First-principles data

Task: estimate the r2SCAN + spin-orbit coupling result for Na$_{2}$ZnAsH in P2$_{1}$/m.
Answer: energy separation of the spin-split valence bands 0.00 meV, linear spin-splitting coefficient for holes 0.00 eV Å, conduction-band spin splitting 0.00 meV and spin-splitting coefficient α$_{CB}$ 0.00 eV Å

Task: estimate the r2SCAN+rVV10 result for CuBe$_{2}$Cl$_{6}$ in C2/c.
Answer: atomic volume 21.8 Å³/atom

Q: What does r2SCAN+U give for CoGa$_{2}$TeO$_{6}$ in C2/c?
A: The ⟨q$_{Bader}$⟩(Co) is 1.42 e, the ⟨q$_{Bader}$⟩(Ga) is 1.95 e, the ⟨q$_{Bader}$⟩(Te) is 2.43 e and the ⟨q$_{Bader}$⟩(O) is -1.29 e.

Task: estimate the DFT-r2SCAN result for Sr$_{2}$Pd$_{5}$Sb$_{3}$ in Ibam.
Answer: Pd 4d orbital occupancy per atom 9.5, centroid of the occupied Pd 4d PDOS (E$_{F}$ = 0) -2.97 eV, Sb 5s orbital occupancy per atom 1.6, centroid of the occupied Sb 5s PDOS (E$_{F}$ = 0) -9.88 eV, Sb 5p orbital occupancy per atom 3.7 and centroid of the occupied Sb 5p PDOS (E$_{F}$ = 0) -3.39 eV

Task: estimate the r2SCAN+rVV10 shifted to the HSE06 gap result for C$_{14}$H$_{13}$BrN$_{2}$PdS in P$\bar{1}$.
Answer: theoretical excess of the optical onset over the energy gap 0.05 eV, direct absorption onset at α = 10 μm⁻¹ 2.52 eV, linear absorption coefficient (direct transitions, 589 nm) 0.00 per μm and η$_{max}$ of an ideal 0.5 μm thick solar cell (direct transitions only) 14.9 %

Q: What does DFT-r2SCAN give for La$_{4}$Pd in I4/m?
A: The ε$_{2}$^inter(3 eV) is 9.6 and the ε$_{2}$^inter(5 eV) is 5.1.

Q: What does DFT-r2SCAN give for TiW$_{2}$Ir$_{9}$ in P4/mmm?
A: The L* (CIELAB colour) is 84, the CIELAB red-green coordinate a* is -1, the b* is 0.00 and the chroma C* is 1.

Task: estimate the DFT-r2SCAN result for Ag$_{3}$WO$_{3}$F$_{3}$ in R3.
Answer: ⟨q$_{Bader}$⟩(Ag) 0.78 e, ⟨q$_{Bader}$⟩(W) 3.10 e, ⟨q$_{Bader}$⟩(O) -1.06 e and ⟨q$_{Bader}$⟩(F) -0.76 e